First-principles data

K2Na2PdPtAs4 (space group C2/m) was studied in WC (remark: doubtful: it includes the strain energy of another functional's geometry), where its mixing enthalpy with respect to Cmcm KNaPdAs2 and Cmcm KNaPtAs2 equals -2.491 meV per atom.